First-principles data

Calculations on the (0001) facet of trigonal SrMnIrO6 (space group P312) (terminated by a half-occupied layer of Sr, with 3 O beneath, from the bulk band edges) with r²SCAN+U yield an ionization potential of 3.45 eV. With hybrid DFT (HSE06), we obtain for the (102) facet of tetragonal MgHgZn2S4 (space group I-42m) (MgHgZn2S4-terminated, with MgHgZn2S4 beneath, from the bulk band edges) an ionization potential of 6.69 eV. Calculations on the (10-11) facet of rhombohedral Na4CdP2 (space group R-3m) (Na-terminated, with Na and P beneath, from the bulk band edges) with hybrid DFT (HSE06) yield an ionization potential of 3.10 eV. With DFT (r2SCAN), we obtain for the (010) facet of fergusonite LuTaO4 (space group C2/c) (terminated by 2 O, with Lu beneath, from the bulk band edges) an ionization potential of 8.01 eV. Calculations on the (101) facet of tetragonal GaAlSb2 (space group I-42d) (terminated by a half-occupied layer of Sb, with Ga, Sb and Al beneath, from the bulk band edges) with hybrid DFT (HSE06) yield an ionization potential of 4.83 eV. Calculations on the (100) facet of orthorhombic Ag3TaTe2Se2 (space group Cmm2) (Te-terminated, with a half-occupied layer of Ag and AgTaSe2 beneath, from the bulk band edges) with r²SCAN+rVV10 yield an ionization potential of 5.70 eV. With hybrid DFT (HSE06), we obtain for the (100) facet of monoclinic Ba4Mg(CN2)4F2 (space group P21/c) (N-terminated, with C beneath, from the bulk band edges) an ionization potential of 6.40 eV. With hybrid DFT (HSE06), we obtain for the (011) facet of orthorhombic Ba3MgGeN4 (space group Pnna) (terminated by a half-occupied layer of MgN2, with Ba beneath, from the bulk band edges) an ionization potential of 2.95 eV. Calculations on the (112) facet of tetragonal double perovskite Sr2CdWO6 (terminated by 2 O, with O beneath, from the bulk band edges) with hybrid DFT (HSE06) yield an ionization potential of 7.12 eV. Calculations on the (010) facet of orthorhombic BaUO4 (space group Pbcm) (terminated by 2 O, with O beneath, from the bulk band edges) with hybrid DFT (HSE06) yield an ionization potential of 6.40 eV. Calculations on the (001) facet of tetragonal LiNbWO6 (space group P-421m) (Li-terminated, with 2 O beneath, from the bulk band edges) with DFT (r2SCAN) yield an ionization potential of 6.76 eV. Calculations on the (010) facet of orthorhombic Rh2S3 (space group Pbcn) (S-terminated, with 2 S beneath, from the bulk band edges) with DFT (r2SCAN) yield an ionization potential of 5.84 eV. With r²SCAN+rVV10, we obtain for the (001) facet of monoclinic Ba3ScBi3 (space group P21/c) (Ba-terminated, with Bi beneath, from the bulk band edges) an ionization potential of 3.11 eV. With hybrid DFT (HSE06), we obtain for the (11-20) facet of rhombohedral NaBS2 (space group R-3c) (terminated by Na (out of Na2S), with NaS (out of Na2S) and S beneath, from the bulk band edges) an ionization potential of 4.96 eV. Calculations on the (101) facet of tetragonal NdZnAsO (space group P4/nmm) (Nd-terminated, with ZnO beneath, from the bulk band edges) with hybrid DFT (HSE06) (remark: 4f levels left out) yield an ionization potential of 3.11 eV. Calculations on the (010) facet of orthorhombic BaIn2Se4 (space group Fddd) (Se-terminated, with 2 Ba beneath, from the bulk band edges) with hybrid DFT (HSE06) yield an ionization potential of 5.39 eV.